Calculated properties

Formula; Case; Functional; Result
the reactant complex of the gas-phase abstraction Cu(hfac)(vtms) + H → Cu(Si(CH2)(CH3)2(CHCH2))(hfac) + H2; "doublet; hfac: hexafluoroacetylacetonate, vtms: vinyltrimethylsilane, SiC5H12"; ωB97X-D3(BJ); "ΔS with respect to the free reactants at 298 K and 1 bar -91.3 J/(mol K); r(Cu–H) for the extra bond linking the two reactants 1.52 Å; bond order (Mayer) of the additional Cu···H bonding interaction between the reactants 0.89; Hirshfeld charge of the first reactant fragment 0.17 e; total spin population on the atoms of the first reactant 0.78"
pre-reactive complex in the gas-phase reaction of NbBr5 with (CH3)2NNH2 forming Nb(CH3N(CH3)NH)Br4 and HBr; spin multiplicity 1; ωB97X-D3(BJ); "ΔS with respect to the free reactants at 298 K and 1 bar -176.6 J/(mol K); Hirshfeld charge of the first reactant fragment -0.19 e"
reactant complex of the gas-phase ligand exchange Ni(tmeda)Cl2 + SiH(CH3)3 → NiH(tmeda)Cl + SiCl(CH3)3; "triplet; tmeda: tetramethylethylenediamine"; ωB97X-D3(BJ); "ΔS with respect to the free reactants at 298 K and 1 bar -169.4 J/(mol K); r(Ni–Si) for the extra bond linking the two reactants 3.10 Å; bond order (Mayer) of the additional Ni···Si bonding interaction between the reactants 0.12; Hirshfeld charge of the first reactant fragment -0.01 e; total spin population on the atoms of the first reactant 1.94"
pre-reactive complex for gas-phase ligand exchange between TaH2Br3 and AlH3 to form TaH3Br2 and AlH2Br; spin multiplicity 1; ωB97X-D3(BJ); "ΔS with respect to the free reactants at 298 K and 1 bar -151.8 J/(mol K); r(Ta–Al) for the extra bond linking the two reactants 2.84 Å; bond order (Mayer) of the additional Ta···Al bonding interaction between the reactants 0.38; r(H–Al) for the extra bond linking the two reactants 1.75 Å; bond order (Mayer) of the additional H···Al bonding interaction between the reactants 0.36; Hirshfeld charge of the first reactant fragment 0.02 e"